{"formula": "bulk solid SiI4", "case": "molecular crystal, space group Pa-3, 8 formula units per primitive cell", "xc": "rev-vdW-DF2", "remark": "this method missed its lab check on differences between like compounds; probably too high, as the crystal has no thermal expansion or disorder", "ΔS_sub(298 K, 1 bar) [J/(mol K)]": 164}